DFT results

Formula & Space group & System & Theory & Remark & Arrhenius barrier E_act for O diffusion at a vacancy fraction of 2% on O sites, by MD with a DFT-corrected force field [eV] \\
\hline
Ca2NdNbO6 & R3 & element: O, temperature: 1200, vacancies: 2 & PET-OMat corrected by r2SCAN, by classical dynamics & the mean slope of a curved Arrhenius plot & 0.48 \\
Bi2MgZrO6 & R3 & element: O, temperature: 1200, vacancies: 2 & PET-MAD corrected by r2SCAN, by classical dynamics & - & 0.58 \\
Ba2HfZrO6 & Fm-3m & element: O, temperature: 1200, vacancies: 2 & PET-MAD corrected by r2SCAN, by classical dynamics & - & 0.82 \\